F added to a threefold-coordinated Si atom (bonded to three O) near the interface of SiO2 with the polar surfaces of 4H-SiC, 4.6 Å inside the amorphous SiO2 layer from interface 1, which it forms with the Si face ((0001)) of 4H-SiC by HSE (remark: one site in one model; the site was built around H, so may be tight; a lower structure may be missing; not checked against measurements) -> binding energy (positive if bound) relative to interstitial F 3.2 Å into the amorphous SiO2 (Fermi level at the VBM of 4H-SiC) 4.26 eV, binding energy (positive if bound) relative to interstitial F 3.2 Å into the amorphous SiO2 (Fermi level at mid-gap of 4H-SiC) 4.43 eV, binding energy (positive if bound) relative to interstitial F 3.2 Å into the amorphous SiO2 (Fermi level at the CBM of 4H-SiC) 3.33 eV